Calculated properties

formula  space group  theory  volume [Å³/atom]
Ge2Sn7C3  #8  GGA-PBEsol  21.1